{"compound": "the aqueous cleavage of the Si-C bond of Si(CH2SiH3)F2-CH2SiH3 (a cluster model of SiC or SiCO) by F⁻", "system": "3 further explicit waters, etchant at 1 mol/L, associative path", "method": "LC-ωPBE-D3(BJ)/SMD//B3LYP-D4", "remark": "this method missed its lab check; the change with temperature is unreliable; B3LYP-D4 and ωB97M-V disagree, so the saddle may be misplaced", "decadic logarithm of the Eyring–Polanyi rate per bond in s⁻¹ at 80 °C with etchant at 1 mol dm⁻³": -14.8}